First-principles data

PET-OMat-S (machine-learned potential) run on Ni5O8 (space group C2/m), (100) surface, 9.0 Å film (remark: not the ground state) finished: surface energy γ = 0.78 J/m2
HSE run on CaBi2O6 (space group P-31m), (11-20) surface, 11.1 Å film finished: surface energy γ = 1.05 J/m2